Simulation summary

At the HSE06 ΔSCF on r2SCAN+rVV10 geometries level, a C atom (in C5H9N2, which has no bond to the surface; bonded to H, C and N; one of 2 alike) of reacted 1,3-dimethylimidazol-2-ylidene (turned into C5H9N2 (with H from the slab, with no bond to the surface)) on α-cristobalite SiO2(101) with 4.9 Q³ silanols/nm² (surface concentration Γ = 0.61 nm⁻²) (remark: not checked against measurements; other products may be lower) shows a core-level C 1s binding-energy shift (relative to C bonded to H, C and N in gaseous IMe) of 1.31 eV.
At the RPBE//rev-vdW-DF2 level, the reaction Ru(dmpd)* → Ru* + dmpd* on Ru(10-15) (dmpd: 2,4-dimethylpentadienyl) (remark: an earlier saddle may be higher) shows a forward activation barrier from the adsorbed reactant of 0.39 eV.
At the r2SCAN+SOC level, LaCu2Sn2 (space group P4/nmm) (r2SCAN lattice parameters and atomic positions) shows a ⟨v_F⟩ of 6.79 ×10⁵ m/s.
According to ωB97M-V/SMD//B3LYP-D4, the transition state in the aqueous oxidation of the Si-H bond of Si(GeH3)(SiH3)2-H (a cluster model of SiGe) by H2O2 (3 further explicit waters, etchant at 1 mol/L, one-step oxidation; at this point: Si-O forms, H-O forms, Si-H breaks, O-O breaks and 4 H transfers) (remark: probably too high, as this functional overestimates saddles with a long O-O bond) has a Wiberg bond order between the central Si and the leaving H of 0.54, an IAO net charge q(Si) of the central atom of 0.08 e, an IAO charge q(H) of the leaving atom of 0.06 e and a bond order (Wiberg) of the nascent Si–O bond of 0.14.